DFT results

Hf2GeS4Se2 (Cm), -1.5% uniaxial strain along [010]
functional: r²SCAN+D3(BJ)
⟨ε_⊥⟩: 0.323 %

rhombohedral ordered GaP₀.₅Sb₀.₅ (#160), uniaxial strain ε = +2.4% along [0001]
functional: DFT (r2SCAN)
⟨ε_⊥⟩: -0.418 %

tetragonal AsNi₅Si (#123), uniaxial strain ε = -1% along [001]
functional: DFT (r2SCAN)
⟨ε_⊥⟩: 0.440 %

tetragonal NiPd₂ (#139), uniaxial strain ε = +3% along [001]
functional: DFT (r2SCAN)
⟨ε_⊥⟩: -1.172 %

rhombohedral Al₅As₂Ga₂Sb₅ (#160), uniaxial strain ε = +2.4% along [0001]
functional: hybrid DFT (HSE06)
⟨ε_⊥⟩: -0.449 %

tetragonal AlB₄N₅ (#119), uniaxial strain ε = -2% along [110]
functional: DFT (r2SCAN)
⟨ε_⊥⟩: 0.478 %